At the r²SCAN level, a neutral Bi-on-Zr antisite (4-fold site) in Zr6SnBi2 [P31m] (27-atom cell) shows a mean outward relaxation of the nearest neighbours around the defect of 0.152 Å and a maximum host-atom displacement of 0.172 Å. According to PET-OMAD-S+D3(BJ) (machine-learned potential), Si₅C₃ [I4̄2m] has an arithmetic mean of the Voigt and Reuss shear moduli of 120.9 GPa, an aggregate Young's modulus Y (VRH) of 293.4 GPa, a C11 of 286.1 GPa, a C12 of 107.5 GPa, a C13 of 116.6 GPa and a C33 of 283.7 GPa. According to PBEsol+DMFT, MgWRh₂ (1 1 0) [P4/mmm] (4.0 Å thin film) has a largest screened d-shell local moment in the paramagnetic phase of 0.073 μB, a maximum equal-time d-shell moment of 1.171 μB and a mass enhancement m*/m of 1.079. According to optB88-vdW, BaAlAsPO8 [P3m1] (remark: doubtful: it includes the strain energy of another functional's geometry) has a formation energy from the elements of -2.4 eV atom⁻¹. According to WC, the Be_{Ta}× defect in Be₁₇Ta₂ [R3̄m] (38-atom simulation cell) has a N(E) within ~0.4 eV of EF of 0.157 states/eV per atom. According to r²SCAN, the (010) surface of EuIrSn2 [Cmcm] (11.0 Å film) has a workfunction of 2.9 eV. According to r²SCAN, the La_{Ba} defect (10-fold site) in BaIrO₃ (barium iridate) [C2/c] (sublattice concentration 1/6) has a N(E) within ~0.4 eV of EF of 0.563 states/eV per atom. At the mBEEF level, BaInGa₂Ge (1 0 0) [C2] (7.2 Å thin film) shows a workfunction of 3.8 eV.